Compound  Symmetry  Case  Theory  Remark  Result
(100)-oriented ordered Hg0.75Zn0.25Se surface  I-42m, #121  15.0 Å slab  hybrid DFT (HSE06)  -  IP 6.56 eV
(110)-oriented intermetallic ZrMnRh2 surface  Fm-3m, #225  4.4 Å slab  DFT (r2SCAN)  -  net magnetic moment μ 1.15 μ_B/atom
ScAlO3 perovskite  Pnma, #62  -  DFT (LDA)  -  theoretical widest band gap in the vicinity of the Fermi level 4.570 eV; theoretical E_gap (HOMO-LUMO) 4.570 eV
intermetallic LaPt4Zn6  P-6m2, #187  Mg atom occupying a Zn lattice site (Mg_Zn) (11-fold site), 1 of 18 replaced  DFT (r2SCAN)  -  ΔE_sub -0.43 eV
intermetallic Cu3AuIn8  P422, #89  -  DFT (r2SCAN)  -  ρ 8.949 g/cm3; avg. NN distance rNN 2.768 Å; cell length a 6.699 Å; length of lattice vector c 5.401 Å; average nearest-neighbor distance around Au (CN = 10) 2.869 Å; average nearest-neighbor distance around Cu (CN = 10) 2.811 Å
Ti2Rh2CoCuAl2  P-4m2, #115  Ge atom occupying an Al lattice site (Ge_Al), 1 of 8 replaced  DFT (r2SCAN)  -  ΔE_sub 0.76 eV
(110)-oriented ordered Mg0.5Hg0.5Te surface  I-42d, #122  13.7 Å slab  hybrid DFT (HSE06)  -  theoretical band-gap energy 2.01 eV
InZnBr3  P1  -  DFT-PBEsol  -  cell length a 6.479 Å; cell length b 6.597 Å; length of lattice vector c 8.328 Å
Ti2V2W3  R-3m  (10-11) surface, 3.7 Å film  PBEsol+DMFT  -  largest paramagnetic-state d-shell local moment at long times 0.489 Bohr magnetons; maximum short-time (τ = 0) d-shell moment 1.965 Bohr magnetons; effective mass enhancement 1.251
CsPtF6 (cesium platinum fluoride)  R-3m, #166  (11-20) slab, 12.0 Å slab  hybrid DFT (HSE06)  doubtful: it includes the strain energy of another functional's geometry  γ_surf 0.00 J/m^2
ordered Hf0.6Ti0.4N  I4/mmm, #139  Sn atom occupying a Hf lattice site (Sn_Hf) (site 2 of 2), 1 of 15 replaced  DFT (r2SCAN)  -  cell length a 3.137 Å; length of lattice vector c 22.24 Å; ⟨d⟩ from the doped site to its 6 NNs 2.197 Å; change in cell volume per atom 0.494 %
RbInBiH (rubidium indium bismuth hydride)  P3m1, #156  -  DFT-PBEsol  -  volume per atom 30.2 Å³/atom
ReCl2Br2  Immm, #71  -  r²SCAN+D3(BJ)  -  theoretical widest band gap in the vicinity of the Fermi level 1.237 eV; theoretical E_gap (HOMO-LUMO) 1.237 eV
HfZrMoZn  P4mm  Nb substituting for Zr, 1 in 8  DFT-PBEsol  -  average DOS within approximately ±0.4 eV of the Fermi level 0.819 states/eV per atom
Rb2AcOsO6 (rubidium actinium osmium oxide)  Fm-3m, #225  Cl atom occupying an O lattice site (Cl_O), 16.7% Cl doping  HISS+SOC  -  average DOS within approximately ±0.4 eV of the Fermi level 0.003 states/eV per atom
HgZn7SeTe7  Pm  neutral Se-on-Te antisite (site 7 of 7), 32-atom cell  hybrid DFT (HSE06)  -  theoretical widest band gap in the vicinity of the Fermi level 1.283 eV; theoretical E_gap (HOMO-LUMO) 1.283 eV